- SiH2Cl2/TiC(100), clean surface, molecular adsorption, coverage 0.82 nm⁻²: rev-vdW-DF2 (remark: at best metastable, as a reacted form is lower in r2SCAN+rVV10) shortest interfacial Si-C bond, adsorbate Si to substrate C 1.85 angstrom